Compound & Symmetry & Functional & Maximum zone-centre phonon frequency ω$_{max}$ of the modelled cell [cm-1] \\
\hline
AgAlSeS & I212121 & GGA-PBEsol & 420.7 \\